Calculated properties

1. clean monoclinic ZrO2(001), ordered monolayer of the amine C10H6F17N (R-NH2 → RNH2*, R = 1H,1H,2H,2H-perfluorodecyl): r²SCAN+rVV10 on rev-vdW-DF2 geometries (remark: not checked against measurements; the surface may rebuild to a lower form; a small difference, which magnifies errors; at one density or more, includes a rearrangement of the surface) differential reaction energy per molecule from 1.86 to 2.48 molecules/nm² (negative = favorable) -2.8 eV, differential reaction energy per molecule from 2.48 to 3.73 molecules/nm² (negative = favorable) -2.1 eV